DFT results

crystal	symmetry	case	functional	surface energy [J m-2]
monoclinic Cu2ZnSiTe3S(0 1 0) slab	Cm	terminated by Te over Cu	r²SCAN	0.49
orthorhombic Ti3InN(0 1 0) slab	Cmmm	terminated by a half-occupied layer of In over 2 Ti	r²SCAN	1.70
Cr3C2	Cmcm	(130) surface, ending in Cr over C	r²SCAN	1.96
orthorhombic KLiZnP2O7(1 1 0) slab	Pmc2_1	terminated by a half-occupied layer of K over 2 O	r²SCAN	0.54
tetragonal AgPdAuF6(1 0 0) slab	P4_2nm	terminated by F over 2 F	r²SCAN	0.44
CsCl-type YbCd(1 0 0) slab	-	terminated by a half-occupied layer of Cd over Yb	r²SCAN	1.05
tetragonal InPS4(1 0 0) slab	I-4	terminated by S over S and InP	r²SCAN	0.32
monoclinic La3CuO6(0 0 1) slab	P2/m	terminated by a half-occupied layer of LaO2 over La	r²SCAN	0.99
monoclinic ZnRuO4(0 0 1) slab	P2/c	terminated by O over O and ZnRu	r²SCAN	0.94
LaRhC2	P41	(100) surface, ending in La2C over Rh2C3	r²SCAN	1.69
tetragonal MnFe4SiB2(1 0 1) slab	I4/mcm	terminated by a half-occupied layer of Si over Fe	r²SCAN	2.61
alpha-ZnP2O6(1 0 0) slab	-	terminated by a half-occupied layer of Zn over O	r²SCAN	0.85
orthorhombic Ba3SiS5(0 1 0) slab	Pnma	terminated by Ba over S	r2SCAN+rVV10	0.59
lecontite (NH4NaSO4·2H2O)	-	(1 0 0) face, terminated by O (out of NaO) over a half-occupied layer of H, Na (out of NaO), O, NH3SO, H2O3, 2 H, 2 H, H2O3, NH3SO, O, NaO, 2 H, NaO and O	r2SCAN+rVV10	0.41
zincospiroffite (Zn2Te3O8)	-	(0 0 1) face, terminated by O over Te	r²SCAN	0.38
La2W2O9	P-1	(010) surface, ending in 2 O over La	r²SCAN	1.03